Calculated properties

Q: What does HSE06 hybrid DFT give for Zr2S (Pnma)?
A: The computed band gap is 0.0 eV.

Task: estimate the r2SCAN meta-GGA result for Y5Ga2As (I4/mcm).
Answer: computed band gap 0.0 eV